Simulation summary

PET-OMAD-S (machine-learned potential) run on BaAuBiSe3 (No. 11) finished: bulk modulus = 34 GPa